ordered Cs2Rb0.5Na0.5Bi (#187) by r²SCAN+rVV10 => electrons per atom (filled shells, Bi 6p) 4.7, band centre from the valence band top (filled shells, Bi 6p) -0.51 eV
VMoP2 (#26) by r2SCAN meta-GGA => electrons per atom (filled shells, V 3d) 4.0, band centre from the Fermi level (filled shells, V 3d) -2.32 eV, electrons per atom (filled shells, Mo 4d) 5.4, band centre from the Fermi level (filled shells, Mo 4d) -3.11 eV, electrons per atom (filled shells, P 3p) 3.5, band centre from the Fermi level (filled shells, P 3p) -4.37 eV
KLa2RuO6 (#14) by r2SCAN meta-GGA => electrons per atom (filled shells, K 3p) 5.9, band centre from the valence band top (filled shells, K 3p) -12.14 eV, electrons per atom (filled shells, La 5d) 1.1, band centre from the valence band top (filled shells, La 5d) -2.77 eV, electrons per atom (filled shells, La 4f) 0.2, band centre from the valence band top (filled shells, La 4f) -1.86 eV
Fe3Ir2Pd (#123) by r2SCAN meta-GGA => electrons per atom (filled shells, Fe 3d) 6.5, band centre from the Fermi level (filled shells, Fe 3d) -3.72 eV, electrons per atom (filled shells, Ir 5d) 8.1, band centre from the Fermi level (filled shells, Ir 5d) -3.47 eV, electrons per atom (filled shells, Pd 4d) 9.4, band centre from the Fermi level (filled shells, Pd 4d) -3.40 eV
Y2Pt3ZnGa4 (P-4m2) by r2SCAN meta-GGA => electrons per atom (filled shells, Y 4d) 2.0, band centre from the Fermi level (filled shells, Y 4d) -2.59 eV, electrons per atom (filled shells, Pt 5d) 9.0, band centre from the Fermi level (filled shells, Pt 5d) -3.73 eV, electrons per atom (filled shells, Zn 3d) 9.9, band centre from the Fermi level (filled shells, Zn 3d) -7.56 eV
Na3AcBi2S6 (#12) by r²SCAN+rVV10 => electrons per atom (filled shells, S 3p) 4.8, band centre from the valence band top (filled shells, S 3p) -1.65 eV
Ba4SrSn3O12 (#229) by r2SCAN meta-GGA => electrons per atom (filled shells, Ba 5p) 5.9, band centre from the Fermi level (filled shells, Ba 5p) -10.69 eV, electrons per atom (filled shells, Sn 5s) 0.6, band centre from the Fermi level (filled shells, Sn 5s) -5.82 eV, electrons per atom (filled shells, Sn 5p) 0.9, band centre from the Fermi level (filled shells, Sn 5p) -3.22 eV
V(PO4)F (#2) by r²SCAN+U => electrons per atom (filled shells, F 2p) 5.5, band centre from the valence band top (filled shells, F 2p) -4.63 eV
TlIrF6 (R-3) by r2SCAN meta-GGA => electrons per atom (filled shells, Tl 6s) 1.9, band centre from the valence band top (filled shells, Tl 6s) -2.32 eV, electrons per atom (filled shells, Tl 6p) 0.3, band centre from the valence band top (filled shells, Tl 6p) -4.50 eV, electrons per atom (filled shells, Ir 5d) 6.1, band centre from the valence band top (filled shells, Ir 5d) -4.79 eV
NbIr3In2 (#123) by r2SCAN meta-GGA => electrons per atom (filled shells, Nb 4d) 4.0, band centre from the Fermi level (filled shells, Nb 4d) -3.07 eV, electrons per atom (filled shells, Ir 5d) 8.1, band centre from the Fermi level (filled shells, Ir 5d) -2.88 eV, electrons per atom (filled shells, In 5s) 1.0, band centre from the Fermi level (filled shells, In 5s) -7.19 eV
MnMo2S4 (C2/m) by r2SCAN meta-GGA => electrons per atom (filled shells, Mn 3d) 5.3, band centre from the valence band top (filled shells, Mn 3d) -3.65 eV, electrons per atom (filled shells, Mo 4d) 5.1, band centre from the valence band top (filled shells, Mo 4d) -3.44 eV, electrons per atom (filled shells, S 3p) 4.6, band centre from the valence band top (filled shells, S 3p) -4.57 eV
MnRh3Al2 (#123) by r2SCAN meta-GGA => electrons per atom (filled shells, Mn 3d) 5.5, band centre from the Fermi level (filled shells, Mn 3d) -2.66 eV, electrons per atom (filled shells, Rh 4d) 8.5, band centre from the Fermi level (filled shells, Rh 4d) -2.89 eV, electrons per atom (filled shells, Al 3p) 2.1, band centre from the Fermi level (filled shells, Al 3p) -4.21 eV
B2TeO5 (#15) by r²SCAN+rVV10 => electrons per atom (filled shells, B 2p) 1.1, band centre from the valence band top (filled shells, B 2p) -4.81 eV, electrons per atom (filled shells, Te 5s) 1.5, band centre from the valence band top (filled shells, Te 5s) -8.23 eV, electrons per atom (filled shells, Te 5p) 1.8, band centre from the valence band top (filled shells, Te 5p) -4.58 eV
La3Pt4Zn7 (C2/m) by r2SCAN meta-GGA => electrons per atom (filled shells, Zn 3d) 10, band centre from the Fermi level (filled shells, Zn 3d) -7.40 eV
MgHfIrZn (#216) by r2SCAN meta-GGA => electrons per atom (filled shells, Hf 5d) 3.5, band centre from the Fermi level (filled shells, Hf 5d) -2.56 eV, electrons per atom (filled shells, Ir 5d) 8.2, band centre from the Fermi level (filled shells, Ir 5d) -2.84 eV, electrons per atom (filled shells, Zn 3d) 9.9, band centre from the Fermi level (filled shells, Zn 3d) -7.60 eV
V2CrIr2CuAl2 (#115) by r2SCAN meta-GGA => electrons per atom (filled shells, V 3d) 3.8, band centre from the Fermi level (filled shells, V 3d) -2.53 eV, electrons per atom (filled shells, Cr 3d) 5.2, band centre from the Fermi level (filled shells, Cr 3d) -2.09 eV, electrons per atom (filled shells, Ir 5d) 8.0, band centre from the Fermi level (filled shells, Ir 5d) -3.98 eV
C16H16Cl2N2O3 (P-1) by r²SCAN+rVV10 => electrons per atom (filled shells, C 2p) 2.7, band centre from the valence band top (filled shells, C 2p) -5.14 eV, electrons per atom (filled shells, H 1s) 0.6, band centre from the valence band top (filled shells, H 1s) -5.77 eV, electrons per atom (filled shells, O 2p) 4.5, band centre from the valence band top (filled shells, O 2p) -3.85 eV
Cs2KPa2O7 (I4/mmm) by r2SCAN meta-GGA => electrons per atom (filled shells, Pa 5f) 1.6, band centre from the Fermi level (filled shells, Pa 5f) -1.50 eV, electrons per atom (filled shells, O 2p) 4.7, band centre from the Fermi level (filled shells, O 2p) -1.63 eV
BiIn2AlS6 (C2/c) by r²SCAN+rVV10 => electrons per atom (filled shells, Bi 6s) 2.0, band centre from the valence band top (filled shells, Bi 6s) -9.77 eV, electrons per atom (filled shells, Bi 6p) 2.1, electrons per atom (filled shells, In 5s) 0.9, band centre from the valence band top (filled shells, In 5s) -6.19 eV, electrons per atom (filled shells, In 5p) 1.5
Ba3Ce2UP6 (#12) by r²SCAN+rVV10 => electrons per atom (filled shells, Ba 5p) 6.0, band centre from the Fermi level (filled shells, Ba 5p) -13.13 eV, electrons per atom (filled shells, Ce 5d) 2.1, electrons per atom (filled shells, Ce 4f) 1.0, band centre from the Fermi level (filled shells, Ce 4f) -0.56 eV, electrons per atom (filled shells, U 6d) 2.8
ScInAl (#187) by r2SCAN meta-GGA => electrons per atom (filled shells, Al 3p) 2.3, band centre from the Fermi level (filled shells, Al 3p) -3.33 eV
ordered Ti2Ga0.5Al0.5 (#123) by r2SCAN meta-GGA => electrons per atom (filled shells, Ti 3d) 2.9, band centre from the Fermi level (filled shells, Ti 3d) -1.38 eV, electrons per atom (filled shells, Ga 4s) 1.2, band centre from the Fermi level (filled shells, Ga 4s) -6.83 eV, electrons per atom (filled shells, Ga 4p) 2.6, band centre from the Fermi level (filled shells, Ga 4p) -2.72 eV
NH4B6PO10(OH)4·H2O (#2) by r²SCAN+rVV10 => electrons per atom (filled shells, P 3p) 1.1, band centre from the valence band top (filled shells, P 3p) -5.98 eV, electrons per atom (filled shells, O 2p) 4.9, band centre from the valence band top (filled shells, O 2p) -3.08 eV
Rb3Au2TlSb2 (#6) by r²SCAN+rVV10 => electrons per atom (filled shells, Rb 4p) 6.0, band centre from the valence band top (filled shells, Rb 4p) -12.48 eV, electrons per atom (filled shells, Au 5d) 9.7, band centre from the valence band top (filled shells, Au 5d) -4.27 eV, electrons per atom (filled shells, Tl 6s) 1.9, band centre from the valence band top (filled shells, Tl 6s) -6.06 eV